formula & symmetry & system & method & remark & result \\
\hline
chalcopyrite CuGaSe$_2$ (110) & - & film thickness 7.8 Å & PET-OMAD-S (machine-learned potential) & - & surface formation energy 0.39 J m-2 \\
orthorhombic BeZn$_2$S$_2$Te & #44 & - & HSE06@PBE & - & computed energy gap 2.23 eV \\
rhombohedral Ti$_3$VC$_2$N$_2$ & #160 & - & GGA-PBEsol & - & lattice parameter along the a axis 2.979 angstrom; lattice parameter c 29.11 angstrom \\
GaAlNP & R3m & neutral Ga-on-P antisite, 28-atom cell & PBE+D4 & doubtful: the moment doesn't fit the electron count, so bands are partly filled on this k-mesh & computed HOMO-LUMO energy gap ΔE$_{HL}$ 0.000 eV \\
ordered In$_{0.5}$Ga$_{0.5}$S$_{0.5}$Se$_{0.5}$ & - & ultrathin sheet & HSE06 & doubtful & CBM depth below vacuum 3.86 eV \\
trigonal PbAl$_2$HfO$_6$ (11-20) & #164 & film thickness 5.2 Å & HSE06 & - & CBM depth below vacuum 2.38 eV \\
hcp Re & - & neutral Re self-interstitial (Re$_{\mathrm{i}}$), relative to the pure elements, supercell of 48 atoms & GGA-PBEsol & - & ΔE$_f$ 7.11 eV \\
hexagonal La$_7$Sc & #187 & - & r²SCAN & - & V/N 35.9 Å^3/atom \\
orthorhombic GeAsSe & #52 & ultrathin sheet, 1 layer thick & r2SCAN+D3(BJ) & - & VBM depth below vacuum 5.92 eV \\
trigonal ordered MoSe$_{1.75}$Te$_{0.25}$ & #156 & neutral missing Se atom (V$_{\mathrm{Se}}$) (site 3 of 7), relative to the pure elements, supercell of 36 atoms & vdW-DF-C09 & doubtful: it includes the strain energy of another functional's geometry & ΔE$_f$ 3.24 eV \\
monoclinic Ge$_5$SnSiC$_5$ & #6 & - & r²SCAN & - & density of states within about 0.4 eV of the Fermi energy 0.122 states/eV per atom \\
orthorhombic Mg$_6$GaSb & #25 & - & optB88-vdW & - & density of states within about 0.4 eV of the Fermi energy 0.431 states/eV per atom \\
rhombohedral MoSTe & #160 & ultrathin sheet, 1 layer thick & PBE+D3(BJ) & - & cleaving energy 0.69 J m-2 \\
Ti$_2$InC MAX phase & - & substitutional Ag on the In site (Ag$_{\mathrm{In}}$), dopant: Ag, 12.5% & revTPSS & - & density of states within about 0.4 eV of the Fermi energy 0.455 states/eV per atom \\
rutile IrO$_2$ (001) & - & film thickness 8.0 Å & rVV10 & - & density of states within about 0.2 eV of the Fermi energy 0.887 states/eV per atom \\
rhombohedral FePtSi$_4$ (11-20) & #166 & film thickness 3.8 Å & LDA & doubtful & work function 4.92 eV \\
trigonal Ti$_2$NbMoN$_4$ & #156 & neutral Nb on the Ti site (Nb$_{\mathrm{Ti}}$) (site 1 of 2), relative to the pure elements, supercell of 32 atoms & GGA-PBEsol & - & ΔE$_f$ 0.65 eV \\
rhombohedral ordered Mg$_{0.2}$Cd$_{0.6}$Zn$_{0.2}$Te (11-20) & #160 & film thickness 9.0 Å & GGA-PBEsol & - & CBM depth below vacuum 3.73 eV \\
monoclinic ordered Sn$_{0.5}$Ge$_{0.5}$Sb$_2$Te$_4$ & #12 & - & HSE06@PBE & doubtful: the step to a band edge, which was taken from another method's bands, may not hold here & computed energy gap 0.29 eV \\
orthorhombic NbVB$_4$ & #71 & - & GGA-PBEsol & - & theoretical density 6.116 g/cm^3; average nearest-neighbour interatomic distance 1.953 angstrom; lattice parameter along the a axis 3.044 angstrom; lattice parameter b 5.271 angstrom; lattice parameter c 6.331 angstrom; average distance between Nb and its 12 nearest neighbours 2.369 angstrom \\
ferrite (Fe) & - & (110)-oriented surface, film thickness 10.0 Å & GGA-PBE & - & average nearest-neighbour interatomic distance 2.454 angstrom; z$_{max}$ − z$_{min}$ of the slab's atomic positions 8.059 angstrom; shortest interatomic distance 2.454 angstrom \\
orthorhombic CoAuSi$_2$ (010) & #31 & film thickness 5.5 Å & PW91 & - & density of states within about 0.2 eV of the Fermi energy 0.794 states/eV per atom \\
ilmenite-type ZnTiO3 & R-3 & - & GGA-PBE & - & V/N 10.6 Å^3/atom \\
NbW & Cmmm & (010) surface, 6.8 Å film & PBEsol+SOC & - & work function 4.78 eV \\
trigonal TlAlPAs (11-20) & #156 & film thickness 10.3 Å & HSE06 & - & computed smallest direct gap 1.262 eV \\
GeSi3C3Sn & P3m1 & (11-20) surface, 6.7 Å film & GGA-PBEsol & - & density of states within about 0.2 eV of the Fermi energy 0.269 states/eV per atom \\
trigonal ordered Sc$_{0.5}$Al$_{0.5}$Hf$_{0.5}$Zr$_{1.5}$N & #156 & - & GGA-PBE & - & density of states within about 0.4 eV of the Fermi energy 0.651 states/eV per atom \\
trigonal Be$_2$YNbSiGe & #156 & - & GGA-PBEsol & - & density of states within about 0.4 eV of the Fermi energy 0.246 states/eV per atom \\
GeSiO4 & C2221 & neutral Si vacancy, 24-atom cell, from the pure elements & PBEsol+D3 & doubtful: it includes the strain energy of another functional's geometry & ΔE$_f$ 14.69 eV \\
AlInGa4P4As2 & Cm & Si at the P position (Si_{P}) (next to 1 Al and 3 Ga), 1 in 12 & r²SCAN & doubtful: it includes the strain energy of another functional's geometry & substitutional energy 2.05 eV \\
orthorhombic GeC$_2$O$_6$ & #21 & - & LDA & doubtful & hole effective mass (harmonic mean over directions) 1.993 mₑ \\
trigonal InGaNAs & #156 & - & PET-MAD-S 1.6 (machine-learned potential) & without LO-TO splitting & highest-frequency Γ mode without LO–TO splitting 552 1/cm \\